DFT results

Task: estimate the DFT (r2SCAN) result for fcc Rh(111) with 8.0 O atoms per nm², deposited at random and annealed (mean of 2 samples, 100 Å² surface cell).
Answer: avg. Rh-O bond length, deposit–substrate 1.98 Å